Relaxed structures from a DFT study of Rh on Co's site at the basal ⟨a⟩ edge dislocation in Co (P63/mmc)

They can include metastable forms and reference structures, such as a clean host or a free molecule. Learned potentials proposed many of the starting structures, and made any amorphous part.

The defect in the dipole's cell (Co743Rh, net moment 1234.1 μB), relaxed in RPBE with the first 504 atoms held:
744
Lattice="39.1538 0 0 0.0682 24.4975 2.1788 0 0 8.7151" pbc="T T T"
Co 9.427 5.296 0.511
Co 12.111 5.293 0.528
Co 4.012 5.225 0.642
Co 6.728 5.303 0.561
Co 14.832 5.261 0.603
Co 19.924 0.987 0.742
Co 1.569 1.085 0.725
Co 17.309 1.12 0.718
Co 4.181 1.202 0.7
Co 14.694 1.227 0.691
Co 6.795 1.272 0.68
Co 9.428 1.291 0.673
Co 12.07 1.279 0.676
Co 25.227 4.828 0.71
Co 27.77 4.785 0.712
Co 30.311 4.782 0.713
Co 32.853 4.818 0.712
Co 22.678 4.904 0.705
Co 35.397 4.888 0.71
Co 20.113 5.01 0.694
Co 37.952 4.985 0.704
Co 1.378 5.101 0.686
Co 17.511 5.135 0.667
Co 27.724 0.73 0.791
Co 25.126 0.775 0.777
Co 22.529 0.862 0.76
Co 5.88 9.446 0.857
Co 10.704 9.447 0.927
Co 8.297 9.457 0.914
Co 13.114 9.45 0.887
Co 8.098 3.301 1.234
Co 10.758 3.294 1.22
Co 2.815 3.167 1.345
Co 16.056 3.208 1.316
Co 5.452 3.277 1.287
Co 13.414 3.287 1.257
Co 29.032 2.748 1.447
Co 23.881 2.838 1.432
Co 26.457 2.773 1.443
Co 31.605 2.765 1.446
Co 34.178 2.823 1.438
Co 21.295 2.939 1.408
Co 36.756 2.914 1.421
Co 0.197 3.033 1.391
Co 18.688 3.068 1.37
Co 26.546 6.84 1.409
Co 29.05 6.818 1.407
Co 31.555 6.834 1.409
Co 24.046 6.899 1.417
Co 34.058 6.886 1.416
Co 21.556 6.989 1.432
Co 36.555 6.968 1.428
Co 39.034 7.077 1.449
Co 24.162 10.996 1.392
Co 21.711 11.099 1.433
Co 21.816 15.221 1.413
Co 19.091 7.109 1.463
Co 2.326 7.209 1.496
Co 16.668 7.256 1.538
Co 19.27 11.233 1.478
Co 16.831 11.371 1.524
Co 19.377 15.364 1.459
Co 16.923 15.485 1.489
Co 7.018 15.61 1.521
Co 9.498 15.634 1.53
Co 11.977 15.621 1.527
Co 14.454 15.571 1.511
Co 4.726 7.351 1.606
Co 4.603 11.448 1.552
Co 7.053 11.51 1.598
Co 9.497 11.519 1.625
Co 11.937 11.513 1.614
Co 14.385 11.471 1.573
Co 7.105 7.394 1.748
Co 14.284 7.38 1.679
Co 9.499 7.357 1.81
Co 11.901 7.366 1.789
Co 8.084 5.301 2.708
Co 10.768 5.293 2.689
Co 13.466 5.29 2.739
Co 2.685 5.163 2.847
Co 16.184 5.202 2.819
Co 5.364 5.279 2.782
Co 24.104 8.946 2.848
Co 26.58 8.887 2.831
Co 24.179 13.047 2.793
Co 21.736 13.16 2.842
Co 21.909 17.282 2.842
Co 23.828 0.813 2.948
Co 21.228 0.921 2.93
Co 0.264 1.021 2.915
Co 2.875 1.147 2.892
Co 18.617 1.054 2.909
Co 5.487 1.244 2.867
Co 16.001 1.18 2.883
Co 8.109 1.286 2.854
Co 10.75 1.288 2.852
Co 13.384 1.26 2.861
Co 26.499 4.802 2.89
Co 29.041 4.779 2.891
Co 31.582 4.795 2.891
Co 34.124 4.849 2.89
Co 23.953 4.862 2.887
Co 36.673 4.933 2.886
Co 0.084 5.042 2.875
Co 21.398 4.954 2.88
Co 18.818 5.07 2.862
Co 21.639 9.041 2.872
Co 19.189 9.169 2.905
Co 2.234 9.27 2.934
Co 19.297 13.301 2.887
Co 16.854 13.429 2.932
Co 19.474 17.422 2.902
Co 17 17.535 2.927
Co 14.507 17.618 2.94
Co 6.996 17.656 2.944
Co 9.501 17.681 2.947
Co 12.005 17.668 2.946
Co 17.234 21.588 2.938
Co 4.356 21.657 2.92
Co 6.929 21.723 2.91
Co 12.077 21.736 2.91
Co 14.652 21.68 2.919
Co 9.502 21.751 2.907
Co 26.424 0.747 2.964
Co 16.754 9.315 2.956
Co 4.665 9.403 2.997
Co 14.325 9.43 3.032
Co 4.591 13.5 2.958
Co 14.402 13.522 2.971
Co 7.047 13.562 2.987
Co 9.499 13.581 2.998
Co 11.949 13.57 2.994
Co 22.46 21.324 3.022
Co 19.834 21.465 2.972
Co 9.501 9.449 3.107
Co 7.091 9.462 3.068
Co 11.908 9.45 3.091
Co 6.774 3.299 3.437
Co 9.428 3.297 3.399
Co 12.088 3.293 3.412
Co 1.503 3.099 3.549
Co 17.375 3.14 3.523
Co 4.133 3.23 3.496
Co 14.736 3.26 3.465
Co 25.169 2.801 3.617
Co 27.744 2.755 3.625
Co 30.319 2.752 3.626
Co 32.892 2.789 3.622
Co 22.59 2.884 3.6
Co 35.466 2.864 3.609
Co 19.995 3.001 3.57
Co 38.051 2.971 3.586
Co 27.798 6.824 3.586
Co 30.302 6.821 3.586
Co 22.799 6.94 3.602
Co 25.295 6.865 3.591
Co 32.807 6.855 3.591
Co 35.308 6.923 3.6
Co 20.319 7.046 3.622
Co 37.798 7.02 3.615
Co 1.109 7.141 3.646
Co 22.936 11.042 3.591
Co 25.389 10.961 3.555
Co 20.49 11.164 3.634
Co 23.031 15.149 3.56
Co 20.598 15.294 3.617
Co 15.861 19.616 3.647
Co 5.689 19.667 3.643
Co 8.231 19.712 3.642
Co 10.772 19.718 3.642
Co 13.314 19.685 3.644
Co 21.213 23.411 3.63
Co 18.601 23.545 3.607
Co 3.012 23.633 3.595
Co 5.606 23.722 3.579
Co 13.402 23.739 3.573
Co 15.998 23.662 3.589
Co 8.2 23.768 3.565
Co 10.802 23.773 3.561
Co 17.873 7.18 3.671
Co 3.531 7.281 3.721
Co 18.051 11.304 3.68
Co 3.38 11.396 3.708
Co 15.61 11.429 3.727
Co 18.152 15.428 3.654
Co 15.69 15.533 3.68
Co 5.779 15.585 3.692
Co 8.258 15.627 3.706
Co 10.738 15.632 3.709
Co 13.216 15.601 3.699
Co 23.664 19.266 3.73
Co 21.01 19.397 3.677
Co 18.421 19.517 3.656
Co 23.829 23.294 3.657
Co 15.473 7.331 3.782
Co 5.828 11.487 3.755
Co 8.277 11.519 3.794
Co 10.717 11.517 3.803
Co 13.16 11.499 3.775
Co 5.916 7.396 3.861
Co 13.095 7.382 3.925
Co 8.299 7.373 3.97
Co 10.701 7.354 3.988
Co 6.728 5.302 4.919
Co 9.427 5.296 4.868
Co 12.111 5.294 4.886
Co 14.694 1.227 5.049
Co 6.795 1.272 5.037
Co 9.428 1.291 5.031
Co 12.07 1.279 5.034
Co 1.378 5.101 5.043
Co 17.511 5.135 5.024
Co 4.011 5.226 4.999
Co 14.831 5.261 4.96
Co 25.342 8.911 5.017
Co 27.82 8.871 5.004
Co 22.87 8.989 5.038
Co 22.956 13.097 4.997
Co 20.517 13.23 5.044
Co 23.109 17.205 4.966
Co 27.724 0.73 5.149
Co 25.126 0.775 5.135
Co 22.529 0.862 5.118
Co 19.924 0.987 5.099
Co 1.569 1.085 5.083
Co 17.309 1.12 5.075
Co 4.181 1.202 5.058
Co 25.227 4.828 5.067
Co 27.77 4.785 5.07
Co 30.311 4.782 5.07
Co 32.853 4.818 5.07
Co 22.678 4.904 5.063
Co 35.397 4.888 5.068
Co 20.113 5.01 5.052
Co 37.952 4.985 5.061
Co 20.412 9.102 5.065
Co 1.014 9.201 5.09
Co 17.97 9.241 5.106
Co 3.45 9.34 5.14
Co 18.077 13.368 5.088
Co 15.628 13.481 5.131
Co 20.697 17.355 5.057
Co 18.241 17.482 5.096
Co 5.744 17.63 5.119
Co 13.257 17.647 5.123
Co 15.755 17.58 5.113
Co 8.248 17.673 5.125
Co 10.753 17.679 5.126
Co 18.531 21.53 5.132
Co 15.941 21.639 5.106
Co 5.642 21.695 5.093
Co 8.215 21.742 5.087
Co 10.789 21.749 5.087
Co 13.364 21.713 5.092
Co 5.88 9.446 5.214
Co 15.539 9.382 5.171
Co 13.114 9.45 5.245
Co 5.819 13.536 5.153
Co 8.274 13.576 5.174
Co 10.724 13.579 5.176
Co 13.175 13.552 5.164
Co 23.78 21.263 5.231
Co 21.144 21.395 5.174
Co 10.704 9.447 5.285
Co 8.297 9.457 5.272
Co 5.452 3.278 5.645
Co 8.099 3.301 5.591
Co 10.759 3.294 5.577
Co 13.414 3.287 5.615
Co 0.197 3.033 5.748
Co 18.688 3.068 5.727
Co 2.815 3.167 5.703
Co 16.056 3.208 5.674
Co 24.162 10.996 5.749
Co 6.902 23.75 5.75
Co 9.5 23.775 5.739
Co 12.103 23.761 5.744
Co 29.031 2.748 5.805
Co 23.881 2.838 5.789
Co 26.457 2.773 5.801
Co 31.605 2.765 5.803
Co 34.178 2.823 5.795
Co 21.295 2.939 5.766
Co 36.756 2.914 5.778
Co 26.546 6.84 5.767
Co 29.05 6.818 5.765
Co 31.555 6.834 5.767
Co 24.046 6.899 5.774
Co 34.058 6.886 5.774
Co 21.556 6.989 5.789
Co 36.555 6.968 5.786
Co 19.091 7.109 5.82
Co 39.034 7.077 5.806
Co 21.711 11.099 5.791
Co 19.27 11.233 5.835
Co 21.816 15.221 5.771
Co 19.377 15.364 5.816
Co 16.923 15.485 5.847
Co 19.71 19.459 5.843
Co 17.138 19.57 5.829
Co 6.96 19.694 5.821
Co 9.501 19.72 5.82
Co 12.043 19.706 5.822
Co 14.587 19.655 5.824
Co 22.522 23.348 5.822
Co 25.137 23.254 5.847
Co 19.906 23.478 5.797
Co 17.298 23.608 5.777
Co 4.309 23.683 5.766
Co 14.7 23.706 5.76
Co 2.326 7.209 5.854
Co 16.668 7.256 5.895
Co 4.603 11.448 5.91
Co 16.831 11.371 5.882
Co 14.385 11.471 5.93
Co 7.018 15.61 5.879
Co 9.498 15.634 5.888
Co 11.977 15.621 5.884
Co 14.454 15.571 5.869
Co 22.325 19.331 5.877
Co 4.726 7.352 5.964
Co 14.284 7.38 6.036
Co 7.053 11.51 5.956
Co 9.497 11.519 5.982
Co 11.937 11.513 5.972
Co 7.105 7.393 6.106
Co 11.901 7.366 6.147
Co 9.498 7.357 6.167
Co 10.768 5.293 7.047
Co 5.364 5.28 7.14
Co 8.084 5.301 7.065
Co 13.467 5.29 7.097
Co 2.875 1.147 7.249
Co 5.487 1.244 7.225
Co 16.001 1.18 7.24
Co 8.109 1.286 7.211
Co 10.75 1.288 7.21
Co 13.385 1.26 7.218
Co 26.499 4.802 7.247
Co 29.041 4.779 7.249
Co 31.582 4.795 7.249
Co 34.124 4.849 7.248
Co 23.953 4.862 7.244
Co 36.673 4.933 7.244
Co 0.084 5.042 7.233
Co 21.398 4.954 7.237
Co 18.818 5.07 7.22
Co 2.685 5.163 7.205
Co 16.184 5.202 7.176
Co 24.104 8.946 7.205
Co 26.58 8.887 7.188
Co 21.639 9.041 7.229
Co 24.179 13.047 7.151
Co 21.736 13.16 7.199
Co 19.297 13.3 7.245
Co 21.909 17.282 7.2
Co 26.424 0.747 7.322
Co 23.828 0.813 7.305
Co 21.228 0.921 7.288
Co 0.264 1.021 7.273
Co 18.617 1.054 7.266
Co 19.189 9.169 7.262
Co 2.234 9.27 7.291
Co 16.754 9.314 7.314
Co 16.854 13.429 7.289
Co 4.591 13.5 7.315
Co 14.402 13.522 7.328
Co 7.047 13.562 7.345
Co 19.474 17.422 7.259
Co 17.001 17.535 7.285
Co 14.507 17.618 7.297
Co 6.996 17.656 7.302
Co 9.501 17.681 7.305
Co 12.005 17.668 7.304
Co 19.834 21.465 7.33
Co 17.234 21.588 7.296
Co 4.356 21.658 7.278
Co 6.929 21.723 7.268
Co 12.077 21.736 7.267
Co 14.652 21.68 7.276
Co 9.502 21.751 7.265
Co 4.665 9.403 7.354
Co 14.325 9.43 7.389
Co 7.091 9.461 7.426
Co 11.908 9.45 7.449
Co 9.499 13.581 7.356
Co 11.949 13.57 7.351
Co 22.461 21.324 7.38
Co 9.501 9.449 7.464
Co 6.773 3.299 7.794
Co 9.428 3.296 7.756
Co 12.088 3.293 7.769
Co 14.736 3.26 7.823
Co 19.995 3.001 7.927
Co 38.051 2.971 7.944
Co 1.503 3.099 7.906
Co 17.375 3.14 7.881
Co 4.133 3.23 7.853
Co 27.798 6.824 7.944
Co 30.302 6.821 7.944
Co 25.295 6.865 7.948
Co 32.807 6.855 7.948
Co 22.936 11.042 7.948
Co 25.389 10.961 7.912
Co 23.031 15.149 7.917
Co 5.605 23.722 7.937
Co 13.402 23.739 7.93
Co 15.998 23.662 7.947
Co 8.2 23.768 7.922
Co 10.802 23.773 7.919
Co 25.169 2.801 7.975
Co 27.744 2.755 7.982
Co 30.319 2.752 7.983
Co 32.892 2.789 7.979
Co 22.59 2.884 7.958
Co 35.466 2.864 7.967
Co 22.799 6.94 7.959
Co 35.308 6.923 7.958
Co 20.319 7.046 7.98
Co 37.798 7.02 7.973
Co 1.109 7.141 8.003
Co 17.873 7.18 8.028
Co 20.49 11.164 7.992
Co 18.051 11.304 8.037
Co 20.598 15.294 7.975
Co 18.152 15.428 8.011
Co 15.69 15.532 8.037
Co 5.779 15.585 8.049
Co 21.01 19.397 8.035
Co 18.421 19.517 8.013
Co 15.861 19.616 8.005
Co 5.689 19.667 8
Co 8.231 19.712 7.999
Co 10.772 19.718 8
Co 13.314 19.685 8.001
Co 23.829 23.294 8.014
Co 21.214 23.411 7.987
Co 18.601 23.545 7.965
Co 3.012 23.633 7.953
Co 3.531 7.281 8.078
Co 15.473 7.33 8.139
Co 3.38 11.396 8.066
Co 15.61 11.429 8.085
Co 5.828 11.487 8.112
Co 13.16 11.5 8.132
Co 8.258 15.627 8.063
Co 10.738 15.632 8.067
Co 13.216 15.601 8.056
Co 23.664 19.265 8.088
Co 5.916 7.397 8.218
Co 8.276 11.519 8.152
Co 10.717 11.517 8.16
Co 8.298 7.372 8.327
Co 10.701 7.354 8.346
Co 13.095 7.382 8.282
Co 23.109 17.205 9.323
Co 25.342 8.911 9.374
Co 27.82 8.871 9.362
Co 22.87 8.989 9.395
Co 20.412 9.102 9.423
Co 1.014 9.201 9.448
Co 22.956 13.097 9.354
Co 20.517 13.23 9.401
Co 18.077 13.368 9.446
Co 20.697 17.355 9.415
Co 5.642 21.695 9.45
Co 8.215 21.742 9.444
Co 10.789 21.749 9.444
Co 13.364 21.713 9.449
Co 17.97 9.241 9.464
Co 3.45 9.34 9.498
Co 15.539 9.382 9.529
Co 5.819 13.536 9.511
Co 15.628 13.481 9.489
Co 8.274 13.576 9.531
Co 10.724 13.579 9.534
Co 13.175 13.551 9.521
Co 18.241 17.482 9.453
Co 5.744 17.63 9.477
Co 13.257 17.647 9.48
Co 15.755 17.58 9.471
Co 8.248 17.673 9.482
Co 10.753 17.679 9.484
Co 21.144 21.395 9.532
Co 18.531 21.53 9.49
Co 15.941 21.639 9.463
Co 23.78 21.263 9.588
Co 17.298 23.608 10.134
Co 4.309 23.683 10.124
Co 6.902 23.75 10.108
Co 14.7 23.706 10.117
Co 9.5 23.776 10.097
Co 12.103 23.761 10.102
Co 22.325 19.33 10.234
Co 19.71 19.459 10.2
Co 17.138 19.57 10.187
Co 6.96 19.694 10.178
Co 9.501 19.72 10.178
Co 12.043 19.706 10.179
Co 14.587 19.655 10.181
Co 22.522 23.348 10.18
Co 25.137 23.254 10.204
Co 19.906 23.478 10.154
Co 38.118 0.959 0.745
Co 30.325 0.729 0.792
Co 32.923 0.763 0.779
Co 35.518 0.845 0.763
Co 24.244 15.088 1.343
Co 26.615 10.936 1.365
Co 29.065 10.916 1.357
Co 31.516 10.926 1.364
Co 33.973 10.978 1.388
Co 36.427 11.071 1.426
Co 36.343 15.185 1.405
Co 38.873 11.197 1.465
Co 2.16 11.332 1.507
Co 38.78 15.329 1.451
Co 2.077 15.453 1.481
Co 4.543 15.549 1.504
Co 29.035 17.147 2.546
Co 26.656 17.125 2.583
Co 31.385 17.079 2.592
Co 26.626 12.989 2.749
Co 29.065 12.974 2.73
Co 31.508 12.98 2.748
Co 24.291 17.136 2.714
Rh 33.831 17.193 2.721
Co 29.059 8.863 2.824
Co 31.539 8.878 2.831
Co 34.018 8.931 2.846
Co 33.963 13.027 2.791
Co 36.41 13.131 2.836
Co 36.305 17.243 2.838
Co 36.817 0.899 2.934
Co 36.489 9.017 2.867
Co 38.946 9.134 2.894
Co 38.851 13.263 2.877
Co 2.14 13.394 2.918
Co 38.706 17.39 2.896
Co 2.011 17.506 2.921
Co 4.497 17.596 2.935
Co 1.778 21.559 2.939
Co 29.025 0.722 2.972
Co 31.625 0.741 2.965
Co 34.219 0.798 2.951
Co 35.724 21.323 3.012
Co 38.337 21.439 2.972
Co 25.101 21.222 3.082
Co 27.754 21.204 3.129
Co 30.423 21.192 3.129
Co 33.065 21.232 3.085
Co 27.864 15.048 3.437
Co 30.267 15.03 3.441
Co 27.84 10.921 3.538
Co 30.289 10.916 3.537
Co 32.685 15.029 3.486
Co 25.455 15.053 3.485
Co 32.743 10.947 3.553
Co 35.201 11.02 3.585
Co 37.652 11.132 3.625
Co 35.134 15.12 3.559
Co 37.566 15.257 3.612
Co 0.852 15.393 3.647
Co 3.146 19.59 3.646
Co 36.964 23.394 3.636
Co 0.414 23.514 3.613
Co 0.94 11.264 3.665
Co 3.309 15.505 3.672
Co 37.162 19.375 3.677
Co 0.591 19.488 3.655
Co 26.449 23.227 3.675
Co 29.088 23.206 3.68
Co 31.722 23.225 3.675
Co 34.35 23.284 3.658
Co 26.389 19.206 3.812
Co 29.089 19.203 3.843
Co 31.811 19.169 3.793
Co 34.538 19.34 3.754
Co 27.859 17.139 4.734
Co 30.251 17.128 4.742
Co 25.48 17.112 4.818
Co 25.403 13.01 4.948
Co 27.847 12.98 4.914
Co 30.286 12.969 4.915
Co 32.734 12.994 4.95
Co 32.618 17.059 4.885
Co 30.298 8.866 5.005
Co 32.778 8.9 5.016
Co 35.254 8.969 5.035
Co 35.186 13.071 4.993
Co 37.629 13.196 5.036
Co 35.049 17.206 4.979
Co 37.468 17.326 5.049
Co 30.325 0.727 5.148
Co 32.924 0.765 5.137
Co 35.518 0.844 5.122
Co 38.117 0.958 5.104
Co 37.719 9.072 5.058
Co 0.917 13.331 5.077
Co 3.365 13.451 5.117
Co 0.768 17.451 5.09
Co 3.249 17.554 5.108
Co 0.481 21.5 5.133
Co 3.068 21.612 5.107
Co 34.389 21.267 5.246
Co 37.026 21.373 5.171
Co 26.424 21.207 5.288
Co 29.083 21.202 5.311
Co 31.748 21.187 5.281
Co 26.661 15.045 5.635
Co 29.066 15.045 5.61
Co 31.472 15.02 5.643
Co 26.614 10.936 5.723
Co 29.064 10.915 5.716
Co 31.515 10.926 5.723
Co 33.973 10.978 5.745
Co 24.243 15.088 5.701
Co 33.907 15.066 5.696
Co 36.427 11.07 5.783
Co 38.873 11.198 5.823
Co 36.337 15.199 5.758
Co 38.778 15.33 5.809
Co 2.077 15.453 5.839
Co 38.455 19.431 5.843
Co 1.869 19.541 5.828
Co 4.418 19.632 5.823
Co 33.031 23.244 5.846
Co 35.657 23.333 5.825
Co 38.266 23.449 5.804
Co 1.715 23.575 5.783
Co 2.16 11.332 5.865
Co 4.542 15.549 5.861
Co 33.149 19.196 5.945
Co 35.849 19.318 5.884
Co 27.767 23.213 5.857
Co 30.41 23.207 5.856
Co 25.026 19.219 5.951
Co 27.739 19.206 6.013
Co 30.43 19.199 6.001
Co 26.67 17.124 6.941
Co 29.064 17.142 6.905
Co 31.456 17.116 6.963
Co 26.628 12.989 7.107
Co 29.068 12.977 7.089
Co 31.511 12.976 7.111
Co 33.959 13.024 7.15
Co 24.295 17.137 7.071
Co 33.852 17.107 7.075
Co 29.058 8.863 7.182
Co 31.538 8.877 7.189
Co 34.018 8.93 7.204
Co 36.489 9.017 7.225
Co 36.41 13.129 7.19
Co 38.85 13.266 7.235
Co 36.259 17.256 7.182
Co 29.024 0.726 7.329
Co 31.624 0.74 7.322
Co 34.22 0.799 7.307
Co 36.818 0.899 7.291
Co 38.946 9.133 7.251
Co 2.14 13.395 7.275
Co 38.69 17.39 7.251
Co 2.006 17.506 7.278
Co 4.496 17.596 7.293
Co 38.332 21.434 7.33
Co 1.776 21.558 7.297
Co 25.101 21.222 7.439
Co 33.066 21.208 7.44
Co 35.711 21.306 7.382
Co 27.752 21.206 7.485
Co 30.409 21.203 7.478
Co 27.867 15.049 7.795
Co 30.272 15.039 7.796
Co 32.689 15.046 7.841
Co 25.456 15.053 7.843
Co 27.84 10.922 7.896
Co 30.289 10.916 7.895
Co 32.744 10.944 7.91
Co 35.201 11.019 7.941
Co 35.124 15.113 7.899
Co 37.651 11.132 7.981
Co 0.94 11.265 8.022
Co 37.556 15.262 7.966
Co 0.848 15.395 8.004
Co 3.308 15.505 8.03
Co 37.153 19.368 8.039
Co 0.588 19.487 8.013
Co 3.145 19.59 8.004
Co 26.448 23.228 8.032
Co 29.087 23.209 8.038
Co 31.725 23.223 8.03
Co 34.343 23.28 8.011
Co 36.96 23.385 7.992
Co 0.413 23.512 7.971
Co 34.5 19.242 8.081
Co 26.388 19.206 8.168
Co 29.076 19.205 8.199
Co 31.756 19.209 8.155
Co 27.863 17.141 9.089
Co 30.261 17.129 9.096
Co 25.482 17.112 9.174
Co 32.652 17.13 9.164
Co 25.404 13.011 9.306
Co 27.848 12.983 9.272
Co 30.287 12.974 9.274
Co 32.735 12.993 9.305
Co 35.188 13.07 9.348
Co 35.077 17.159 9.27
Co 30.299 8.866 9.362
Co 32.779 8.899 9.374
Co 35.255 8.97 9.392
Co 37.719 9.072 9.415
Co 37.631 13.195 9.392
Co 0.918 13.332 9.434
Co 37.475 17.324 9.405
Co 0.77 17.451 9.446
Co 3.365 13.452 9.474
Co 3.25 17.554 9.465
Co 37.026 21.365 9.532
Co 0.481 21.498 9.49
Co 3.068 21.612 9.464
Co 26.424 21.208 9.645
Co 31.723 21.222 9.638
Co 34.402 21.26 9.582
Co 29.082 21.205 9.67
Co 26.665 15.046 9.992
Co 29.073 15.049 9.968
Co 31.485 15.033 9.986
Co 33.91 15.059 10.037
Co 1.714 23.575 10.14
Co 35.829 19.294 10.236
Co 38.452 19.429 10.2
Co 1.869 19.541 10.186
Co 4.418 19.632 10.18
Co 27.765 23.214 10.215
Co 30.403 23.217 10.219
Co 33.038 23.246 10.202
Co 35.656 23.337 10.18
Co 38.264 23.448 10.159
Co 25.026 19.218 10.31
Co 33.11 19.301 10.258
Co 27.736 19.207 10.372
Co 30.416 19.2 10.368
